{"compound": "amorphous InGaZnO4", "system": "In atom (bonded to 5 O; 2.24 Å from the defect) at an O vacancy (charge +2; the missing O was bonded to 1 In and 2 Zn; nearest metals In at 2.2 Å, Zn at 2.4 Å, Zn at 2.5 Å, Ga at 2.7 Å and Ga at 2.8 Å)", "method": "LAK on r²SCAN geometries", "remark": "such values missed their lab check, which had only other elements; a learned potential made the glass; the sign means little, as η is near 1", "¹¹⁵In NQCC (C_Q) [MHz]": 205}
{"compound": "silanol-terminated SiO2(101) in the α-cristobalite structure, α_OH = 4.9 OH/nm² (single silanols only)", "system": "reaction O-SiMe2(NMe2)* + H2O → O-SiMe(NMe2)(OH)* + CH4 (co-reactant's ligand exchange; following O-H* + SiMe2(NMe2)2 → O-SiMe2(NMe2)* + HNMe2; the grafted Si is bonded to one O of the surface), 1.63 nm² surface cell", "method": "rev-vdW-DF2//r²SCAN+rVV10", "remark": "not checked against measurements", "adsorption energy of the reactant before it reacts (negative values mean binding) [eV]": -0.69, "energy of reaction between isolated reactants and isolated products [eV]": -0.99, "reaction energy at the most stable site found, from separated reactants to separated products [eV]": -1.27, "reaction energy to the adsorbed product state, referenced to the separated reactants, before desorption [eV]": -1.14, "desorption energy of the gaseous product [eV]": 0.16}
{"compound": "interstitial H at the asymmetric 70° grain boundary (10 -6 -4 1)/(8 -6 -2 -9) in hcp Ru", "system": "site ranked 58 of 112 from the most stable by a learned potential, 0.99 solute atoms per nm²", "method": "r²SCAN + Landauer transport", "remark": "this method missed its lab check on pure metals' clean boundaries; it moved off that site as it relaxed", "impurity-induced excess boundary resistance (resistance × area) [fΩ m²]": 0.008, "RA [fΩ m²]": 0.767, "1 − T̄ for electrons incident from the (10 -6 -4 1) grain (T̄ = mean transmission probability) [%]": 51.9, "1 − T̄ for electrons incident from the (8 -6 -2 -9) grain (T̄ = mean transmission probability) [%]": 57.7, "Landauer–Büttiker conductance per unit area [×10¹⁵ S/m²]": 0.7138}